Simulation summary

amorphous Si3N4 film surface with NH2 and NH site densities of 4.3 and 4.3 nm⁻², respectively, reaction N-H* + MoO2Cl2 → N-MoO2Cl* + HCl at a full inhibitor layer of hexafluoroacetylacetone (enol) (bound by Hhfac + NH2* → C5HO2F6* + NH3; 1.7 per nm²), less one molecule per cell,, 1.16 nm² cell, gas at 10 Pa by transition-state theory on r²SCAN+rVV10 (remark: not checked against measurements; from a constrained structure, not a true saddle; its edge-sharing tetrahedra may be unusually reactive; one patch of a glass that a learned potential made; the slab has a lower form; with estimated vibrations) → log10 of the net rate per site in s⁻¹, ignoring competing reactions (250 °C) -0.5, log10 of the net rate per site in s⁻¹, ignoring competing reactions (400 °C) -0.5, log10 of the net rate per site in s⁻¹, ignoring competing reactions (550 °C) -0.4
amorphous Al2O3 with 7.2 OH per nm², reaction [C2H5S]* + Mo(CO)6 → [C2H5S]Mo(CO)5* + CO at a full inhibitor layer of ethanethiol (bound by EtSH + OH* → C2H5S* + H2O; 4.5 per nm²), 1.11 nm² cell, gas at 10 Pa by transition-state theory on rev-vdW-DF2//r²SCAN+rVV10 (remark: not checked against measurements; one patch of a glass that a learned potential made; the slab has a lower form; with estimated vibrations) → log10 of the net rate per site in s⁻¹, ignoring competing reactions (150 °C) -10.7, log10 of the net rate per site in s⁻¹, ignoring competing reactions (250 °C) -8.6, log10 of the net rate per site in s⁻¹, ignoring competing reactions (350 °C) -7.2
clean tungsten (110) surface, reaction Mo(NMe2)4 → C8H23MoN4* + H* (by C-H scission; Mo(NMe2)4 = tetrakis(dimethylamido)molybdenum) at a full inhibitor layer of acetylacetone (enol) (bound by Hacac → C5H7O2* + ½ H2; 2.7 per nm²), less one molecule per cell,, 1.48 nm² cell, gas at 10 Pa by transition-state theory on optB88-vdW//r²SCAN+rVV10 (remark: not checked against measurements; an unconfirmed saddle; assumes that the H is carried off; its electronic state is in doubt; with estimated vibrations) → log10 of the net rate per site in s⁻¹, ignoring competing reactions (150 °C) 0.5, log10 of the net rate per site in s⁻¹, ignoring competing reactions (250 °C) -0.7, log10 of the net rate per site in s⁻¹, ignoring competing reactions (350 °C) -1.6
clean TiN(100), reaction MoCl5 → MoCl4* + Cl* at a full inhibitor layer of methanethiol (bound by MeSH → CH3S* + ½ H2; 6.2 per nm²), 1.78 nm² cell, gas at 10 Pa by transition-state theory on optB88-vdW//r²SCAN+rVV10 (remark: not checked against measurements; from a constrained structure, not a true saddle; its electronic state is in doubt; other bonds change too; the adsorbed precursor is ionized, so this holds only at about one per cell; the product can fall back, so it assumes a further step that takes 1 s; the rate leaves out the wait in a deeper state, so may be far too fast; the top may be a constrained point on the way into the layer; with estimated vibrations) → log10 of the net rate per site in s⁻¹, ignoring competing reactions (250 °C) 4.1, log10 of the net rate per site in s⁻¹, ignoring competing reactions (400 °C) 1.2, log10 of the net rate per site in s⁻¹, ignoring competing reactions (550 °C) -1.7